[one-shot HSE06 on r2SCAN+rVV10 orbitals and geometries] a free-standing (011) film of 8 cation layers cut from antipolar orthorhombic (Pbca) ZrO2, indexed on a 10.1 × 5.3 × 5.1 Å cell, with 3 H2O taken up on each face per 74 Å² cell (remark: not checked against measurements; sensitive to the arrangement of H): change in ionization potential relative to the bare film (from the bulk VBM, averaged over both surfaces) = -0.14 eV
[one-shot HSE06 on r2SCAN+rVV10 orbitals and geometries] vacuum-separated Hf0.5Zr0.5O2 (111) slab containing 3 cation planes and constructed from the non-centrosymmetric orthorhombic structure (space group Pca2_1), polar axis c, Hf and Zr in alternate planes, with 1 × (OH⁻ added on the positive face and H⁺ added on the negative face) per 45 Å² cell (remark: not checked against measurements; sensitive to the arrangement of H): change in ionization potential relative to the bare film (from the bulk VBM, averaged over both surfaces) = -0.60 eV
[one-shot HSE06 on r2SCAN+rVV10 orbitals and geometries] a free-standing (211) film of 5 cation layers cut from antipolar orthorhombic (Pbca) HfO2, indexed on a 10.0 × 5.2 × 5.0 Å cell, with 4 H2O taken up on each face per 89 Å² cell (remark: not checked against measurements; sensitive to the arrangement of H): change in ionization potential relative to the bare film (from the bulk VBM, averaged over both surfaces) = -0.94 eV
[one-shot HSE06 on r2SCAN+rVV10 orbitals and geometries] free-standing (112)-oriented anatase TiO2 film (I41/amd, 6 cation layers thick), with 4 H2O taken up on each face per 29 Å² cell (remark: not checked against measurements; some molecules are loosely bound and turn easily; sensitive to the arrangement of H): change in ionization potential relative to the bare film (from the bulk VBM, averaged over both surfaces) = -0.91 eV